{"compound": "low-density amorphous structure of InGaZnO4 at 4.75 grams per cubic centimetre", "system": "O atom (neighbours Ga at 1.82 Å (which has 3 O), Ga at 1.88 Å (4 O), In at 2.21 Å (5 O); 2.78 Å from the defect) at an O vacancy (charge +1; the missing O was bonded to 2 In and 1 Ga; nearest metals Ga at 1.9 Å, In at 2.0 Å, In at 2.5 Å, Ga at 3.3 Å and In at 3.7 Å)", "method": "LAK on r2SCAN geometries", "remark": "not checked against measurements; a learned potential made the glass; this form is never the stable one in HSE06", "¹⁷O isotropic hfcc [MHz]": -39.5, "smallest-magnitude ¹⁷O A-tensor principal component [MHz]": -27.1, "intermediate-magnitude principal value of the ¹⁷O hyperfine tensor [MHz]": -27.6, "¹⁷O hyperfine coupling Azz (largest-magnitude principal value) [MHz]": -63.7}